Calculated properties

We ran r2SCAN with HSE06 band edges on Rh on Si's site in Si2CN4 [Aea2] (remark: less sure for a partly filled d or f shell; a charge may not be stable; the carriers may be the host's own; the host's gap may be too narrow) and found that its (2+/+) CTL above the VBM is 0.04 eV and its (2+/+) CTL below the CBM is 5.73 eV. When C substituting for Se (CSe) in cristobalite-like GeSe2 [I-42d] is calculated with DD-RSH-CAM, the (+/-) CTL above the VBM is 1.07 eV and the (+/-) CTL below the CBM is 1.78 eV. When an additional gallium atom in the amorphous La2Si2O7 matrix (ensemble mean over amorphous models, lowest-energy site in each) is calculated with PBEsol on r2SCAN geometries (remark: not checked against measurements; a learned potential made the glass), the (3+/+) CTL above the VBM is 2.51 eV and the (+/0) CTL above the VBM is 3.56 eV. We ran r2SCAN meta-GGA on a complex of B substituting for Al and Sc substituting for Al (BAl–ScAl) in AlN (lowest-energy configuration for each charge state) (remark: its two charges lie on unlike sites or axes; not checked against measurements) and found that its (+/0) CTL above the VBM is 0.38 eV, its linear pressure coefficient of ε(+1/0) − E_VBM is -37 meV/GPa and its pressure coefficient of the energy separation from the (+1/0) level up to the CBM is 79 meV/GPa. We ran HSEsol on Lu on Hf's site next to Sn on Hf's site in monoclinic HfO2 [P21/c] (in its lowest form at each charge) (remark: not checked against measurements) and found that its (+/0) CTL above the VBM is 0.24 eV, its linear pressure coefficient of ε(+1/0) − E_VBM is -3 meV/GPa and its pressure coefficient of the energy separation from the (+1/0) level up to the CBM is 14 meV/GPa. We ran HSE06 hybrid DFT on Li on In's site in InAl3As4 [P-43m] (an ordered alloy) (remark: not converged with the cell's size; may be too deep) and found that its (0/-) CTL above the VBM is 0.25 eV, its (0/-) CTL below the CBM is 1.90 eV, its (-/2-) CTL above the VBM is 0.56 eV and its (-/2-) CTL below the CBM is 1.59 eV. We ran DD-r2SCAN on Tc on Al's site in alpha-Al2O3 [R-3c] (net spin 1 μB at charge -1 and 0 μB at charge -2) and found that its (-/2-) CTL above the VBM is 8.05 eV and its (-/2-) CTL below the CBM is 2.10 eV. We ran HSE06 hybrid DFT on an adatom of Cl on free-standing monolayer WS2 (2H) under 4% biaxial tension (remark: such values missed their lab check) and found that its (0/-) CTL above the VBM is 1.09 eV, its (0/-) CTL below the CBM is 0.29 eV and its CTL (0/-1) w.r.t. vacuum is -4.79 eV. We ran HSE06 hybrid DFT on a complex of Ta substituting for Hf and H in an interstitial position (Ta_Hf–H_i) in ordered Hf0.5Zr0.5O2 [Pc] (spin magnetic moments of 0 and 1 μB in charge states +2 and +1, respectively) (remark: one charge is never the lowest (negative U); the pair isn't bound at some charges) and found that its (2+/+) CTL above the VBM is 4.46 eV and its (2+/+) CTL below the CBM is 1.15 eV. We ran HSE06 hybrid DFT on W substituting for Ti (WTi) in rhombohedral TiBaO3 (remark: spin-orbit coupling matters here, and is left out; less sure for a partly filled d or f shell; the host's gap is unsure) and found that its (2+/+) CTL above the VBM is 3.31 eV and its (2+/+) CTL below the CBM is 0.85 eV. We ran HISS on P on N's site next to interstitial H in wurtzite GaN [P63mc] (net spin 1 μB at charge 0 and 0 μB at charge -1, in a metastable form at charge 0) (remark: one charge is never the lowest (negative U); this method missed its lab check) and found that its (0/-) CTL above the VBM is 2.08 eV and its (0/-) CTL below the CBM is 1.98 eV. We ran r2SCAN meta-GGA on Ge on Si's site next to interstitial Si in diamond cubic Si [Fd-3m] (net spin 1 μB at charge +1 and 0 μB at charge 0, in a metastable form at charge 0) (remark: one charge is never the lowest (negative U); it has rearranged away from the named sites; this method missed its lab check) and found that its (+/0) CTL above the VBM is 0.47 eV and its (+/0) CTL below the CBM is 0.30 eV. When Er substituting for Mo (ErMo) in alpha-MoTe2 is calculated with r2SCAN+rVV10 with HSE06 band edges (remark: a charge may not be stable; this method missed its lab check; 4f levels left out), the (2-/3-) CTL above the VBM is 1.08 eV and the (2-/3-) CTL below the CBM is 0.11 eV. We ran r2SCAN meta-GGA on vanadium substituting for Zn in ZnO (lowest-energy configuration for each charge state) (remark: not checked against measurements) and found that its (2+/+) CTL above the VBM is 0.80 eV, its linear pressure coefficient of ε(+2/+1) − E_VBM is -24 meV/GPa and its pressure coefficient of the energy separation from the (+2/+1) level up to the CBM is 34 meV/GPa. When Rh substituting for B (RhB) in c-BN is calculated with r2SCAN with HSE06 band edges (remark: less sure for a partly filled d or f shell; a charge may not be stable; the host's gap may be too narrow), the (-/2-) CTL above the VBM is 5.56 eV and the (-/2-) CTL below the CBM is 0.23 eV. When C on Ge's site next to C on Ge's site in diamond-cubic Ge [Fd-3m] (net spin 0 μB at charge -2 and 1 μB at charge -3, in a metastable form at charge -2) is calculated with HISS (remark: the pair isn't bound at some charges; this method missed its lab check), the (2-/3-) CTL above the VBM is 0.78 eV and the (2-/3-) CTL below the CBM is 0.28 eV.